Calculated properties

When Mo4SSe5Te2 (P3m1) (P3m1 order with 12% unlike pairs) is calculated with GLLB-SC, the directionally averaged hole effective mass (harmonic mean) is 1.016 mₑ.

We ran LDA on Y<sub>3</sub>In<sub>3</sub>AlGaN<sub>8</sub> (No. 8) (remark: doubtful) and found that its directionally averaged hole effective mass (harmonic mean) is 0.897 mₑ.

When K2ClBr (C2/m) is calculated with optB88-vdW, the directionally averaged hole effective mass (harmonic mean) is 1.614 mₑ.

When In$_{3}$AlN$_{4}$ (P$\bar{4}$3m, No. 215) is calculated with PBE (remark: doubtful), the directionally averaged hole effective mass (harmonic mean) is 0.960 mₑ.